r²SCAN run on Ta5Ti2C7 [R-3m], Zr substitutional on Ti (ZrTi), 25% Zr finished: density of states within about 0.4 eV of the Fermi energy = 0.281 states/eV per atom